Calculated properties

Within HSE, a vacancy–hydrogen defect pair (V_{Si}–H_{i}) in c-Si (charge -1, spin 1, about C3v symmetry, nucleus: Si with 3 Si at 2.34 to 2.37 Å, with the most spin, mean of 3 alike) (remark: the ground state is unsure) is found to have a local spin population from Voronoi analysis of 0.359 electrons, a s-orbital spin population in the atom's PAW sphere of 0.051 electrons, a spin-up minus spin-down p occupation in the atom's PAW sphere of 0.117 electrons and a d-orbital spin population in the atom's PAW sphere of 0.001 electrons.
The reaction Mo(CO)6 → MoC6O6(NH2)* (in which the surface's Si-N bond parts, with what it took from the surface in brackets) at a full inhibitor layer of 2,2,6,6-tetramethyl-3,5-heptanedione (enol) (bound by Hthd + NH2* → C11H19O2* + NH3; 1.7 per nm²), less one molecule per cell, on a-Si3N4 with an areal density of 4.3 per nm² for NH2 and 4.3 per nm² for NH (10 Pa gas pressure, 1.16 nm² cell) was studied in transition-state theory on r2SCAN+rVV10 (remark: not checked against measurements; its edge-sharing tetrahedra may be unusually reactive; one patch of a glass that a learned potential made; the reference layer relaxed to a lower form; the slab has a lower form; with estimated vibrations), where its log10(ν / s⁻¹) of the reaction out of the adsorbed state at 250 °C equals 12.2 and its log10(k/s⁻¹) from the adsorbed state at 250 °C equals -3.2.